Calculated properties

VCr<sub>5</sub>Pd<sub>2</sub> (space group P-4m2, No. 115) / DFT-r2SCAN / incompressibility: 224 GPa
LaPdNi<sub>3</sub>B (space group P6/mmm, No. 191), Co<sub>Ni</sub>, substituted fraction x = 1/18 / WC (remark: doubtful: it includes the strain energy of another functional's geometry) / substitutional energy: 0.26 eV
FrCuCl<sub>3</sub> (space group C2/c, No. 15), V<sub>Cl</sub><sup>×</sup> (5-fold site), periodic cell with 30 atoms / DFT-PBEsol / total magnetic moment per cell: 5 μB / maximum spin magnetic moment on a single atom: 0.498 μB
(010)-oriented Ag<sub>2</sub>Cu<sub>3</sub>In surface (space group Cm, No. 8), t<sub>film</sub> = 9.1 Å / DFT (LDA) (remark: doubtful: it includes the strain energy of another functional's geometry) / surface formation energy: 1.39 J m⁻²
(111)-oriented Cu<sub>3</sub>Ge surface (space group Pm-3m, No. 221), t<sub>film</sub> = 14.8 Å / r2SCAN+SOC (remark: doubtful: it includes the strain energy of another functional's geometry) / surface formation energy: 0.99 J m⁻²
(11-20)-oriented SrIrZnSn surface (space group R3m, No. 160), t<sub>film</sub> = 8.8 Å / DFT-HSE06 (remark: doubtful) / theoretical smallest valence-to-conduction band gap at the same k-point: 0.248 eV
TaZn<sub>3</sub> (space group P6<sub>3</sub>/mmc, No. 194) / DFT-PBEsol / DOS within ~0.4 eV of E<sub>F</sub>: 0.361 states/eV per atom / Voigt–Reuss–Hill shear modulus: 77.98 GPa / polycrystalline Young's modulus (Hill): 198.8 GPa / elastic tensor component C<sub>11</sub>: 261.5 GPa / elastic tensor component C<sub>12</sub>: 107.7 GPa / elastic tensor component C<sub>13</sub>: 77.34 GPa
Ti<sub>10</sub>PdPt (space group C2/m, No. 12) / EAM (force field) / cell volume per atom: 17.4 Å³ per atom
SrGa<sub>6</sub> (space group P4/nbm, No. 125) / vdW-DF-C09 / theoretical VBM–CBM gap: 0.00 eV
CuAg<sub>3</sub>Zn<sub>2</sub>Sn<sub>2</sub>S<sub>8</sub> (space group P1, No. 1) / PET-OMat-S (machine-learned potential) / cell volume per atom: 22.8 Å³ per atom
WIr<sub>3</sub> (space group Pmmn, No. 59) / DFT-r2SCAN / DOS within ~0.2 eV of E<sub>F</sub>: 0.566 states/eV per atom
(010)-oriented arsenopyrite-type FeAsSe surface, t<sub>film</sub> = 11.6 Å / HISS (remark: doubtful: it includes the strain energy of another functional's geometry) / surface formation energy: 1.11 J m⁻²
(100)-oriented UAsS surface (space group P4/nmm, No. 129), t<sub>film</sub> = 7.6 Å / DFT-PBEsol / mean NN distance: 2.680 Å / distance between the top and bottom atomic planes of the slab: 5.920 Å / minimum interatomic distance: 2.643 Å
(100)-oriented Sr<sub>4</sub>Sb<sub>2</sub>O surface (space group I4mm, No. 107), t<sub>film</sub> = 9.9 Å / AM05 / theoretical smallest valence-to-conduction band gap at the same k-point: 0.849 eV
rocksalt HfC, Mg<sub>Hf</sub>, substituted fraction x = 1/16 / DFT-PBEsol / DOS within ~0.4 eV of E<sub>F</sub>: 0.242 states/eV per atom
TaW<sub>2</sub>Mo<sub>4</sub> (space group I4mm, No. 107), Ta<sub>W</sub><sup>×</sup> (8-fold site), relative to the pure elements, supercell of 35 atoms / PET-OMAD-S (machine-learned potential) / formation enthalpy: -0.45 eV